Simulation summary

| formula | theory | remark | result |
|---|---|---|---|
| single-atom Sn on H-saturated diamond(111) (one H per top-layer C) | transition-state theory on rev-vdW-DF2 | the same calculation in r2SCAN+rVV10 missed its lab check on barriers; the search for paths was incomplete; a saddle lies slightly off the traced path; the prefactor is assumed, and may be tenfold off; only a scale, as the barrier is under 3 kT | single-path hopping rate in the most favourable direction at 25 °C 5.1e+12 s⁻¹; single-path hopping rate in the most favourable direction at 100 °C 6.7e+12 s⁻¹; single-path hopping rate in the most favourable direction at 250 °C 9.8e+12 s⁻¹; single-path hopping rate in the most favourable direction at 400 °C 1.3e+13 s⁻¹ |
| one adsorbed Pt atom on an W(211) substrate | transition-state theory on RPBE with PBEsol's prefactor | the same calculation in r2SCAN+rVV10 missed its lab check on barriers | single-path hopping rate in the most favourable direction at 25 °C 520000 s⁻¹; single-path hopping rate in the most favourable direction at 100 °C 9.8e+06 s⁻¹; single-path hopping rate in the most favourable direction at 250 °C 2.8e+08 s⁻¹; single-path hopping rate in the most favourable direction at 400 °C 1.8e+09 s⁻¹ |
| Pd adatom on single-layer 1T-HfS₂ | transition-state theory on HSE06//r2SCAN+rVV10 with r2SCAN+rVV10's prefactor | the same calculation in r2SCAN+rVV10 missed its lab check on barriers | single-path hopping rate in the most favourable direction at 25 °C 300 s⁻¹; single-path hopping rate in the most favourable direction at 100 °C 31000 s⁻¹; single-path hopping rate in the most favourable direction at 250 °C 5.9e+06 s⁻¹; single-path hopping rate in the most favourable direction at 400 °C 1.1e+08 s⁻¹ |
| single Mg atom adsorbed on monolayer MoTe₂ | transition-state theory on PBEsol with r2SCAN+rVV10's prefactor | the same calculation in r2SCAN+rVV10 missed its lab check on barriers | single-path hopping rate in the most favourable direction at 25 °C 9.4e+10 s⁻¹ |
| single Sn atom adsorbed on monolayer MoSe₂ | transition-state theory on rev-vdW-DF2 with r2SCAN+rVV10's prefactor | the same calculation in r2SCAN+rVV10 missed its lab check on barriers | single-path hopping rate in the most favourable direction at 25 °C 6.9e+08 s⁻¹; single-path hopping rate in the most favourable direction at 100 °C 2.2e+09 s⁻¹; single-path hopping rate in the most favourable direction at 250 °C 8.4e+09 s⁻¹ |
| a single Al adatom on Pt(111) under 1.5% of biaxial tension | transition-state theory on r2SCAN+rVV10 with PBEsol's prefactor | not checked against measurements; the slab's magnetism may be an artefact | single-path hopping rate in the most favourable direction at 25 °C 1.4e+08 s⁻¹; single-path hopping rate in the most favourable direction at 100 °C 1.2e+09 s⁻¹; single-path hopping rate in the most favourable direction at 250 °C 1.3e+10 s⁻¹; single-path hopping rate in the most favourable direction at 400 °C 4.8e+10 s⁻¹ |
| isolated Co adatom on Cu(111) with 25% Pb in the top layer | transition-state theory on PBEsol with r2SCAN+rVV10's prefactor | not checked against measurements; the added element's arrangement is assumed | single-path hopping rate in the most favourable direction at 25 °C 74 s⁻¹; single-path hopping rate in the most favourable direction at 100 °C 10000 s⁻¹; single-path hopping rate in the most favourable direction at 250 °C 2.7e+06 s⁻¹; single-path hopping rate in the most favourable direction at 400 °C 5.9e+07 s⁻¹ |
| a single Ni adatom on Si(111), with one F on each top Si atom | transition-state theory on r2SCAN+rVV10 | this method missed its lab check on barriers; it lies within the top layers, so is no ordinary adatom; the saddle lies beneath the surface; an idealized termination | single-path hopping rate in the most favourable direction at 25 °C 4.6e+08 s⁻¹; single-path hopping rate in the most favourable direction at 100 °C 2.9e+09 s⁻¹; single-path hopping rate in the most favourable direction at 250 °C 2.5e+10 s⁻¹; single-path hopping rate in the most favourable direction at 400 °C 8.1e+10 s⁻¹ |
| single Co adatom on monolayer h-BN under 1.5% of biaxial tension | transition-state theory on PBEsol with r2SCAN+rVV10's prefactor | the same calculation in r2SCAN+rVV10 missed its lab check on barriers; a closer site of lower spin may have been missed | single-path hopping rate in the most favourable direction at 25 °C 6.2e+07 s⁻¹; single-path hopping rate in the most favourable direction at 100 °C 5.6e+08 s⁻¹; single-path hopping rate in the most favourable direction at 250 °C 6.9e+09 s⁻¹; single-path hopping rate in the most favourable direction at 400 °C 2.7e+10 s⁻¹ |
| a single Co adatom on Ta(110) with Zr in a quarter of its top layer | transition-state theory on RPBE with r2SCAN+rVV10's prefactor | not checked against measurements; functionals disagree on its spin; the added element's arrangement is assumed | single-path hopping rate in the most favourable direction at 25 °C 3.8e-05 s⁻¹; single-path hopping rate in the most favourable direction at 100 °C 0.10 s⁻¹; single-path hopping rate in the most favourable direction at 250 °C 820 s⁻¹; single-path hopping rate in the most favourable direction at 400 °C 120000 s⁻¹ |
| a single Co adatom on Rh(111) under 3% of biaxial tension | transition-state theory on r2SCAN+rVV10 with PBEsol's prefactor | not checked against measurements; the slab's magnetism may be an artefact | single-path hopping rate in the most favourable direction at 25 °C 6.8e+09 s⁻¹; single-path hopping rate in the most favourable direction at 100 °C 2.4e+10 s⁻¹; single-path hopping rate in the most favourable direction at 250 °C 1e+11 s⁻¹ |
| a single Hf adatom on Ag(100) | transition-state theory on PBEsol with r2SCAN+rVV10's prefactor | the same calculation in r2SCAN+rVV10 missed its lab check on barriers | single-path hopping rate in the most favourable direction at 25 °C 0.16 s⁻¹; single-path hopping rate in the most favourable direction at 100 °C 69 s⁻¹; single-path hopping rate in the most favourable direction at 250 °C 69000 s⁻¹; single-path hopping rate in the most favourable direction at 400 °C 3.2e+06 s⁻¹ |